Calculated properties

- rhombohedral CuIrBa2 in R3m, +0.75% biaxial strain in the (0001) plane: r2SCAN meta-GGA lowest zone-center optical phonon frequency (negative if imaginary) 55.27 cm-1
- Be2PN3 in Cmc21: MACE-MPA-0 (machine-learned potential) lowest zone-center optical phonon frequency (negative if imaginary) 317.7 cm-1
- rhombohedral cesium hexafluoroiodate(V) in R-3, -2% biaxial strain in the (10-10) plane: r2SCAN meta-GGA lowest zone-center optical phonon frequency (negative if imaginary) -84.13 cm-1, average high-frequency dielectric constant 2.382, static refractive index n(0) averaged over directions 1.543
- trigonal Cu3O in P-31m, at 12 GPa: DFT (PBEsol) lowest zone-center optical phonon frequency (negative if imaginary) 108.8 cm-1
- rhombohedral Al2MgSr in R3m: SevenNet-l3i5 (machine-learned potential) lowest zone-center optical phonon frequency (negative if imaginary) 102.8 cm-1
- hexagonal Zn2PtRhTi2 in P-6m2: DFT (PBEsol) lowest zone-center optical phonon frequency (negative if imaginary) -41.97 cm-1
- orthorhombic antimony(III) selenide, -1% uniaxial strain along [001]: MACE-MPA-0+D3(BJ) (machine-learned potential) lowest zone-center optical phonon frequency (negative if imaginary) 16.86 cm-1
- rhombohedral Bi3ScSe6 in R3m: r2SCAN+D3(BJ) lowest zone-center optical phonon frequency (negative if imaginary) 16.17 cm-1
- rhombohedral dihafnium nitride in R-3m: r2SCAN meta-GGA lowest zone-center optical phonon frequency (negative if imaginary) 117.6 cm-1
- monoclinic ordered AgGaS1.5Te0.5 in C2, +1.5% biaxial strain in the (010) plane: HSE06 hybrid DFT lowest zone-center optical phonon frequency (negative if imaginary) 34.93 cm-1
- hexagonal Sn2CGe in P63mc, -1.2% biaxial strain in the (10-10) plane: PET-OMat-S (machine-learned potential) lowest zone-center optical phonon frequency (negative if imaginary) 18.88 cm-1
- orthorhombic ordered In0.25Ga0.75N in Pmm2: GFN1-xTB (tight binding) lowest zone-center optical phonon frequency (negative if imaginary) 81.94 cm-1
- tetragonal SnMnCa in P4/nmm: MACE-MPA-0 (machine-learned potential) (remark: not the ground state) lowest zone-center optical phonon frequency (negative if imaginary) 62.16 cm-1
- tetragonal PtNb2 in I4/mcm, +0.8% biaxial strain in the (001) plane: PET-MAD-S 1.6 (machine-learned potential) lowest zone-center optical phonon frequency (negative if imaginary) 85.64 cm-1
- cubic FeLaF6 in Fm-3m: HSE06 hybrid DFT lowest zone-center optical phonon frequency (negative if imaginary) 18.19 cm-1
- SrSiO3 in R-3: PET-OMat-S (machine-learned potential) lowest zone-center optical phonon frequency (negative if imaginary) 139.4 cm-1
- cubic Mo2WNb in F-43m: PET-OMAD-S (machine-learned potential) lowest zone-center optical phonon frequency (negative if imaginary) 180.9 cm-1
- LiYS2 in R-3m: r2SCAN meta-GGA lowest zone-center optical phonon frequency (negative if imaginary) 141.2 cm-1, average high-frequency dielectric constant 5.309, static refractive index n(0) averaged over directions 2.304, refractive index difference n_e − n_o -0.197
- orthorhombic HgPd5 in Cmmm: DFT (PBEsol) lowest zone-center optical phonon frequency (negative if imaginary) 101.2 cm-1
- GeTiO4 in Pmc21: DFT (PBEsol) lowest zone-center optical phonon frequency (negative if imaginary) 81.38 cm-1, average κ_L at 300 K 7.026 W/(m·K), direction-averaged lattice contribution to the thermal conductivity at 300 K with every element isotopically pure 7.064 W/(m·K)
- In3AlAs4 in Pmm2: DFT (PBEsol) lowest zone-center optical phonon frequency (negative if imaginary) 47.45 cm-1, average κ_L at 300 K 13.36 W/(m·K), direction-averaged lattice contribution to the thermal conductivity at 300 K with every element isotopically pure 13.37 W/(m·K)
- tetragonal CuAg2KO2 in I4/mmm: SevenNet-l3i5 (machine-learned potential) lowest zone-center optical phonon frequency (negative if imaginary) 46.99 cm-1
- ScInS2 in P63/mmc, -3% biaxial strain in the (0001) plane: DFT (PBEsol) lowest zone-center optical phonon frequency (negative if imaginary) 36.84 cm-1
- Ag2InGaTe4 in I-4, at 2 GPa: r2SCAN meta-GGA lowest zone-center optical phonon frequency (negative if imaginary) 23.69 cm-1
- rhombohedral ordered Mg0.4Cd0.6S0.6Se0.4 in R3m, +3% biaxial strain in the (0001) plane: PET-MAD-S 1.6+D3(BJ) (machine-learned potential) lowest zone-center optical phonon frequency (negative if imaginary) 30.43 cm-1
- trigonal AlYSc2N4 in P3m1: HSE06 hybrid DFT lowest zone-center optical phonon frequency (negative if imaginary) 133.9 cm-1
- orthorhombic ZnBeSe2 in Pna21, at 1.5 GPa: DFT (PBEsol) lowest zone-center optical phonon frequency (negative if imaginary) 64.68 cm-1, average high-frequency dielectric constant 6.694, static refractive index n(0) averaged over directions 2.587
- trigonal MoW2TaP4 in P3m1: PET-OMAD-S (machine-learned potential) lowest zone-center optical phonon frequency (negative if imaginary) 94.56 cm-1
- cubic N2H8AtCl in F-43m, at 1.5 GPa: DFT (PBEsol) lowest zone-center optical phonon frequency (negative if imaginary) 82.76 cm-1, average high-frequency dielectric constant 3.548, static refractive index n(0) averaged over directions 1.884, refractive index difference n_e − n_o 0.000
- corundum-type vanadium trioxide in R-3c, +2.4% uniaxial strain along [0001]: DFT (PBEsol) (remark: doubtful) lowest zone-center optical phonon frequency (negative if imaginary) 230.8 cm-1
- Zn4SSe2Te in I-42m, -3% uniaxial strain along [001]: DFT (PBEsol) lowest zone-center optical phonon frequency (negative if imaginary) 65.98 cm-1
- hexagonal ordered CaAg4Zn0.5Hg0.5 in P-6m2, on the lattice of Sr2Ag8ZnHg: PET-MAD-S 1.6 (machine-learned potential) lowest zone-center optical phonon frequency (negative if imaginary) 25.22 cm-1